Calculated properties

reduced-density amorphous InGaZnO4 (ρ = 5.53 g cm⁻³), O atom (neighbours Ga at 1.87 Å (which has 5 O), Zn at 1.92 Å (5 O), Ga at 1.93 Å (5 O)), quenched structure 2, no defects, broadening of 1 eV, energy axis shifted so the ZnO peak matches experiment by r2SCAN with a full core hole (remark: such values missed their lab check; a learned potential made the glass) -> rising-edge energy at 0.25 Mb in the O K-edge absorption spectrum 532.39 eV, center of gravity of the O K-edge absorption from 528 to 548 eV 538.73 eV, position of the 1st of 3 absorption peaks at the O K edge 534.4 eV, photon energy of O K-edge absorption peak 2 of 3 538.1 eV, O K-edge photoabsorption peak location (no. 3 of 3) 545.7 eV